SiGe (P3m1), +3.6% biaxial strain in the (0001) plane
functional: LDA
energy relative to the unstrained structure: 30.82 meV atom⁻¹
mean biaxial stress (tension positive): 6.193 GPa

tetragonal strontium stannate (I4/mcm), +1.5% uniaxial strain along [001]
functional: PBEsol
energy relative to the unstrained structure: 2.026 meV atom⁻¹
stress along the uniaxial loading direction (positive for tension): 3.370 GPa

Al6FeMo (C2/m), +2.4% biaxial strain in the (100) plane, other dimensions held
functional: EAM (force field)
remark: doubtful: it relaxed to a cell whose proportions differ from the given one's by over 8%
energy relative to the unstrained structure: 10.67 meV atom⁻¹
mean biaxial stress (tension positive): 4.098 GPa

tantala (Ta2O5) (Cmmm), +1.5% biaxial strain in the (001) plane
functional: PET-MAD-S 1.6 (machine-learned potential)
energy relative to the unstrained structure: 10.15 meV atom⁻¹
mean biaxial stress (tension positive): 7.610 GPa

CdHgSTe (R3m), +0.75% shear strain between [1-100] and [0001]
functional: PET-OMat-S (machine-learned potential)
energy relative to the unstrained structure: 0.043 meV atom⁻¹
tangential stress: 0.061 GPa

CMo2N2Nb (P-6m2), +1% biaxial strain in the (11-20) plane, other dimensions held
functional: PET-OMat-S (machine-learned potential)
energy relative to the unstrained structure: 5.507 meV atom⁻¹
mean biaxial stress (tension positive): 8.152 GPa

zinc-blende gallium nitride (F-43m), +1.5% uniaxial strain along [111]
functional: GFN1-xTB (tight binding)
energy relative to the unstrained structure: 1.507 meV atom⁻¹
stress along the uniaxial loading direction (positive for tension): 2.478 GPa

full-Heusler MnRu2Si, -1.5% biaxial strain in the (001) plane
functional: PET-OMat-S (machine-learned potential)
energy relative to the unstrained structure: 6.643 meV atom⁻¹
mean biaxial stress (tension positive): -5.557 GPa

titanium orthosilicate (TiSiO4) (F-43m), +2.4% shear strain between [110] and [001]
functional: rigid-ion Morse (force field)
energy relative to the unstrained structure: 1.901 meV atom⁻¹
tangential stress: 1.266 GPa

C2SiTi (P63mc), +1.5% biaxial strain in the (0001) plane
functional: PBE
energy relative to the unstrained structure: 5.196 meV atom⁻¹
mean biaxial stress (tension positive): 4.812 GPa

zinc-blende aluminum phosphide, -3% biaxial strain in the (110) plane, other dimensions held
functional: PBE
energy relative to the unstrained structure: 25.21 meV atom⁻¹
mean biaxial stress (tension positive): -6.757 GPa

AgTeTl (Pnma), +1.6% biaxial strain in the (001) plane
functional: PET-OMAD-S (machine-learned potential)
energy relative to the unstrained structure: 0.896 meV atom⁻¹
mean biaxial stress (tension positive): 0.088 GPa

zinc metasilicate (ZnSiO3) (Ibam), -2% biaxial strain in the (100) plane
functional: MACE-MPA-0 (machine-learned potential)
energy relative to the unstrained structure: 4.841 meV atom⁻¹
mean biaxial stress (tension positive): -2.527 GPa

AuI4Li (P21/c), +0.5% biaxial strain in the (001) plane
functional: PBE+D3(BJ)
energy relative to the unstrained structure: 0.139 meV atom⁻¹
mean biaxial stress (tension positive): 0.163 GPa

ordered In0.5Ga0.5AlO3 (R3), +1% biaxial strain in the (0001) plane
functional: MACE-MPA-0 (machine-learned potential)
energy relative to the unstrained structure: 2.749 meV atom⁻¹
mean biaxial stress (tension positive): 4.340 GPa

ordered In0.4Al0.6As (R3m), +2% biaxial strain in the (0001) plane
functional: PET-OMAD-S+D3(BJ) (machine-learned potential)
energy relative to the unstrained structure: 7.869 meV atom⁻¹
mean biaxial stress (tension positive): 2.538 GPa